First-principles data

Formula; Space group; System; Theory; Range of ¹²¹Sb isomer shifts across sites [mm/s]; Quadrupole coupling eQV_zz of ¹²¹Sb [mm/s]
Sb(SO4)Cl; Cc; element: Sb; DFT-r2SCAN; 0.00; 16.05
Rh2Sb; Pnma; element: Sb; DFT-r2SCAN; 0.00; 4.61